Computed values

Within LAK on r2SCAN geometries, an O atom (bonded to 2 In and 2 Ga; 2.80 Å from the defect) at an O vacancy (charge +2; the missing O was bonded to 2 In and 1 Ga; nearest metals Ga at 2.0 Å, In at 2.1 Å, In at 2.5 Å, In at 3.0 Å and In at 3.2 Å) in amorphous indium-gallium oxide (1:2 In:Ga) (remark: such values missed their lab check; a learned potential made the glass) is found to have a ¹⁷O quadrupole coupling C_Q (eQV_zz/h) of -2.28 MHz.

An O atom (bonded to 3 In and 1 Ga; 2.65 Å from the defect) at an O vacancy holding one H (charge +1; as H on metal; the missing O was bonded to 3 In and 1 Ga; nearest metals In at 2.2 Å, In at 2.2 Å, In at 2.2 Å, Ga at 2.3 Å and Ga at 4.0 Å) in amorphous In-Ga oxide (In:Ga = 2:1) was studied in r2SCAN (remark: such values missed their lab check; a learned potential made the glass), where its ¹⁷O quadrupole coupling C_Q (eQV_zz/h) equals 2.80 MHz and its η (EFG) equals 0.59.

An O atom (bonded to 4 In; 2.96 Å from the defect) at an O vacancy holding one H (charge +1; as H on metal; the missing O was bonded to 3 In; nearest metals In at 2.1 Å, In at 2.3 Å, In at 2.5 Å, Zn at 3.4 Å and In at 3.5 Å) in amorphous In-Ga-Zn oxide (In:Ga:Zn = 5:1:6) was studied in LAK on r2SCAN geometries (remark: such values missed their lab check; a learned potential made the glass), where its ¹⁷O quadrupole coupling C_Q (eQV_zz/h) equals 3.01 MHz.

Within r2SCAN, an O atom (bonded to 3 Ga; 3.69 Å from the defect) (the lower in coupling of 2 such) at interstitial H (charge +1; as a hydroxyl; nearest metals Zn at 2.3 Å, Ga at 2.4 Å, Zn at 2.5 Å, Ga at 2.7 Å and Ga at 3.2 Å) in amorphous gallium-zinc oxide (2:1 Ga:Zn) (remark: such values missed their lab check; a learned potential made the glass; includes a lasting rearrangement of the glass) is found to have a ¹⁷O quadrupole coupling C_Q (eQV_zz/h) of 4.94 MHz and a η (EFG) of 0.09.

Within HSE06 on r2SCAN geometries, an O atom (bonded to 3 In and 1 Zn; 3.99 Å from the defect) at interstitial H (charge -1; as H on metal; nearest metals In at 1.9 Å, In at 2.0 Å, In at 2.2 Å, In at 3.0 Å and Zn at 3.3 Å) in amorphous In-Zn oxide (In:Zn = 2:1) (remark: such values missed their lab check; a learned potential made the glass; usually not the lowest form at this charge; includes a lasting rearrangement of the glass) is found to have a ¹⁷O quadrupole coupling C_Q (eQV_zz/h) of -3.59 MHz.

Within LAK on r2SCAN geometries, an O atom (bonded to 1 In, 1 Ga and 2 Zn; to 1 Ga and 2 Zn without the defect; 2.92 Å from the defect) at an O vacancy holding two H (charge +2; as one H on metal and a hydroxyl; the missing O was bonded to 2 In and 2 Zn; nearest metals In at 1.9 Å, Zn at 2.1 Å, Zn at 2.2 Å, In at 2.6 Å and Zn at 3.7 Å) in amorphous In-Ga-Zn oxide (In:Ga:Zn = 5:1:3) (remark: such values missed their lab check; a learned potential made the glass) is found to have a ¹⁷O quadrupole coupling C_Q (eQV_zz/h) of 3.58 MHz.

Within r2SCAN, an O atom (bonded to 1 In and 3 Zn; 3.32 Å from the defect) at an O vacancy (charge 0; the missing O was bonded to 1 In, 1 Ga and 2 Zn; nearest metals Zn at 1.6 Å, Zn at 1.6 Å, In at 2.0 Å, Ga at 2.3 Å and Zn at 3.3 Å) in a-InGaZnO (In:Ga:Zn = 2:1:3) (remark: such values missed their lab check; a learned potential made the glass; the sign means little, as η is near 1) is found to have a ¹⁷O quadrupole coupling C_Q (eQV_zz/h) of 2.39 MHz and a η (EFG) of 0.90.

Within LAK on r2SCAN geometries, an O atom (bonded to 2 In and 1 Ga; 3.81 Å from the defect) at an O vacancy holding one H (charge -1; as H on metal; the missing O was bonded to 2 In, 1 Ga and 1 Zn; nearest metals Ga at 2.1 Å, In at 2.1 Å, Zn at 2.5 Å, In at 2.5 Å and In at 3.6 Å) in a-InGaZnO (In:Ga:Zn = 3:2:1) (remark: such values missed their lab check; a learned potential made the glass; metals trap two of the electrons, and in HSE06 such forms are almost never as stable as charge +1; includes a lasting rearrangement of the glass) is found to have a ¹⁷O quadrupole coupling C_Q (eQV_zz/h) of 5.06 MHz.